Simulation summary

4H-SiC, interstitial O atom paired with an interstitial O atom (O_i–O_i), 4H stacking, Q = +1 e, electron spin 1/2, symmetry ≈ Cs; DD-PBE0 on HSE06 geometries (remark: this charge is never the stable one); combined contribution of all carbon atoms to the net spin magnetisation: 0.84 electrons; combined contribution of all oxygen atoms to the net spin magnetisation: 0.07 electrons; combined contribution of all silicon atoms to the net spin magnetisation: 0.09 electrons
cubic diamond (C), substitutional Cl atom (Cl_C), q = -2, S = 1/2, approximate Cs symmetry; DD-PBE0 on HSE06 geometries; combined contribution of all carbon atoms to the net spin magnetisation: 0.81 electrons; combined contribution of all chlorine atoms to the net spin magnetisation: 0.20 electrons